Calculated properties

transition-state theory on ωB97M-V//r2SCAN+rVV10 predicts that the reaction O-Ni(iPr-amd)* + N2H4 → O-Ni(NHNH2)* + HiPr-amd (co-reactant's ligand exchange; following O-H* + Ni(iPr-amd)2 → O-Ni(iPr-amd)* + HiPr-amd; the grafted Ni is bonded to one O and one OH of the surface; iPr-amd = N,N'-diisopropylacetamidinato) on alpha-cristobalite SiO2 (101) surface, single silanol coverage 4.9 /nm² (1.63 nm² supercell) (remark: r2SCAN+rVV10 missed its lab check on barriers; a higher saddle may lie on the way; a spin crossing wasn't calculated; the products lie above the transition state; the reference surface isn't in its lowest form; the reference surface relaxed to a lower form; the surface rearranged as it relaxed) has a lg(r/s⁻¹) per free surface site, gas → TS, 1 Torr, 200 °C of 0.7, a lg(r/s⁻¹) per free surface site, gas → TS, 1 Torr, 300 °C of 0.8, a lg(r/s⁻¹) per free surface site, gas → TS, 1 Torr, 400 °C of 0.9, a log10 of the rate coefficient in s⁻¹ for crossing the barrier out of the adsorbed state at 100 °C of -0.9, a log10 of the rate coefficient in s⁻¹ for crossing the barrier out of the adsorbed state at 200 °C of 2.0 and a log10 of the rate coefficient in s⁻¹ for crossing the barrier out of the adsorbed state at 300 °C of 3.9.
HSE predicts that Sc on Hf's site next to Ta on Hf's site in monoclinic HfO2 (P21/c) (charge +1, spin 1/2, about C1 symmetry, nucleus: O with 3 Hf at 2.04 to 2.18 Å, 2.72 Å from the atom with the most spin) has an isotropic ¹⁷O hyperfine constant A_iso of -10.1 MHz, a uniaxial hyperfine constant b of the oxygen-17 nucleus (A∥ = a + 2b) of -9.19 MHz, an atomic spin population (Voronoi partitioning) of 0.052 electrons, a s-orbital spin population in the atom's PAW sphere of 0.002 electrons and a PAW-sphere p spin population of the atom of 0.047 electrons.